DFT results

As4Cd3Li4Zn (space group P-43m) was studied in DFT (PBEsol), where its average volume per atom equals 19.4 Å³/atom.